DFT results

Compound	Case	Method	Remark	Only stable charge state within the gap of amorphous In3GaZn2O8 [e]
near-interface Sn_In in an a-HfO2/a-In3GaZn2O8 stack	site in the amorphous In3GaZn2O8 film, 2.4 Å off interface 2, CN = 6 (O)	r²SCAN	one site in one model; shallow levels aren't counted	1